Compound	Symmetry	System	Method	Remark	Result
SbAsFeGaO₆	R3, No. 146	1 + 1 superlattice	DFT-PBE	not the ground state	cell volume per atom 13 Å³ per atom
Hf2S2SeTe	Cm	-	DFT (r2SCAN)	-	DOS near E_F (about ±0.4 eV) 0.153 states/eV per atom
NbNI	-	two-dimensional crystal, two layers, turned 180°, I over I	PBE+D3(BJ)	-	unit-cell parameter a 3.349 Å; average distance from each atom to its closest neighbor 2.352 Å; thickness t measured between outermost atomic centres 20.32 Å; distance between the centres of the two layers 12.08 Å
GaAlB₂P₄	P3m1, No. 156	1 + 1 superlattice	PET-OMAD-S (machine-learned potential)	-	cell volume per atom 16 Å³ per atom
Ga₂SeS	-	two-dimensional crystal, two layers, parallel, S over Se	DFT (LDA)	-	calculated minimum direct energy gap 2.003 eV
AlPt₂LaSi	P4/nmm, No. 129	-	DFT (LDA)	doubtful: it includes the strain energy of another functional's geometry	E_form -1.1 eV per atom
Ga₂InAsSb₂	P3m1, No. 156	-	DFT-PBEsol	-	E_form -0.1 eV per atom
SnTiS₂TeSe	P3m1, No. 156	1 + 1 superlattice	PBE+D3(BJ)	-	E_form -0.8 eV per atom